| Compound | Symmetry | System | Method | Remark | Vacuum work function [eV] |
|---|---|---|---|---|---|
| Pd6ZnSi | I4/mmm | (100) surface, 4.0 Å film | r2SCAN+rVV10 | - | 4.97 |
| La4GeP2 (1 1 0) surface | Cmcm, orthorhombic | 8.1 Å thick | r2SCAN+SOC | - | 2.32 |
| K2AgNiBr6 | R-3 | (10-10) surface, 6.3 Å film | mBEEF | - | 6.63 |
| ScPdCuSn (1 1 0) surface | F-43m, cubic | 6.8 Å thick | MVS | - | 4.19 |
| DySI | Pmmn, orthorhombic | two-dimensional (2D) nanosheet, 2L | rVV10 | not the ground state | 6.15 |
| YNiIn2 | Cmcm | (001) surface, 14.5 Å film | LDA | - | 4.31 |
| BaAg (0 1 0) surface | Pnma, orthorhombic | 9.7 Å thick | LDA | - | 2.77 |
| ZrNiGe (0 0 1) surface | Pnma, orthorhombic | 7.3 Å thick | r²SCAN | - | 3.45 |
| Ca2Ir2InSn3 (0 1 0) surface | Cm, monoclinic | 4.3 Å thick | HSE12s | - | 3.61 |
| delafossite SmCuO2 (11-20) surface | - | 3.6 Å thick | PBEsol | - | 3.84 |
| UPd2Ge2 (1 0 0) surface | I4/mmm, tetragonal | 4.1 Å thick | LDA | not the ground state | 4.62 |
| Ta10W (1 0 0) surface | C2/m, monoclinic | 17.5 Å thick | HSE12s | - | 3.56 |
| V3Ir (1 1 0) surface | Fm-3m, cubic | 10.5 Å thick | HSE06 | - | 4.85 |
| TiNbAl6 (0 1 0) surface | C2/m, monoclinic | 9.5 Å thick | WC | - | 4.11 |
| Sc6SiS5 (0 1 0) surface | C2/m, monoclinic | 11.0 Å thick | HSE06 | - | 2.86 |
| Ti2AlC | R3m | (11-20) surface, 4.5 Å film | r²SCAN | - | 3.59 |
| CdHgTe2 | - | Ga substituting for Hg in a sheet, 1 in 8 | vdW-DF2 | doubtful | 4.79 |
| RhAl8 (1 0 0) surface | I4/mmm, tetragonal | 8.4 Å thick | r2SCAN+SOC | - | 4.00 |
| Co3PdNi | R3m | (11-20) surface, 8.9 Å film | MGGAC | - | 4.54 |
| MgScNi | Cmcm | (001) surface, 5.7 Å film | PBEsol | - | 3.68 |
| Au2Ag3Zn6 (1 0 0) surface | C2/m, monoclinic | 12.5 Å thick | r2SCAN+SOC | doubtful | 4.39 |
| ZrIrAs (10-10) surface | P-62m, hexagonal | 5.7 Å thick | r²SCAN | doubtful: the cells may differ in a second way, such as a distortion that only some of them made, so their differences needn't come from the stated change | 3.73 |
| Hf2CSn (11-20) surface | R3m, rhombohedral | 8.2 Å thick | HSE06 | - | 3.71 |
| HfTiMoNi | - | (110)-oriented film, thickness ≈ 9 Å | HSE06 | - | 4.34 |
| TaSnSe2 (11-20) surface | P6_3/mmc, hexagonal | 6.8 Å thick | r²SCAN | doubtful | 4.36 |
| CaLa2Ni4Ga2 (1 1 0) surface | C2/m, monoclinic | 7.6 Å thick | PBEsol | - | 3.01 |
| Hf2Sn (0 0 1) surface | I4/mmm, tetragonal | 14.4 Å thick | rev-vdW-DF2 | - | 4.09 |
| TaMoSi2C4 (11-20) surface | P3m1, trigonal | 4.7 Å thick | PBEsol | - | 4.84 |
| CaPtAl (1 0 0) surface | P4/nmm, tetragonal | 10.5 Å thick | rev-vdW-DF2 | - | 3.71 |
| MgLaGa2Al (1 0 0) surface | I-4m2, tetragonal | 8.6 Å thick | v2-sregTM | - | 3.93 |
| WIr3 (1 1 1) surface | Pm-3m, cubic | 8.9 Å thick | HSE06 | - | 5.49 |
| Rb2RuI6 | Fm-3m | (111) surface, 12.7 Å film | WC | - | 5.24 |